{"formula": "cubic praseodymium iron germanide Pr₃Fe₆Ge₂", "sg": "Im3̄m", "xc": "GGA-PBE", "cell length a [Å]": 9.110}